DFT results

HSE06 hybrid DFT predicts that Li_i in monoclinic hafnia [P2_1/c, monoclinic] (net spin 1 μB at charge 0 and 0 μB at charge -1) (remark: one charge is never the lowest (negative U); the host also self-traps holes; such values missed their lab check) has an emission FWHM at 0 K for hole capture in charge state -1 of 0.48 eV.
transition-state theory on r2SCAN+rVV10 gives HfCl4 adsorbed on a full inhibitor layer of (dimethylamino)trimethylsilane (bound by SiMe3(NMe2) → SiC5H14N* + ½ H2; 2.0 per nm²), less one molecule per cell, on clean W(110) (1.48 nm² cell) (remark: not checked against measurements; with estimated vibrations) an Arrhenius activation energy for molecular desorption (250 °C) of 3.60 eV, a log10(ν_des / s⁻¹) for desorption of the intact molecule at 250 °C of 18.3, a log10(k_des/s⁻¹) for molecular desorption at 150 °C of -24.6, a log10(k_des/s⁻¹) for molecular desorption at 250 °C of -16.3 and a log10(k_des/s⁻¹) for molecular desorption at 350 °C of -10.8.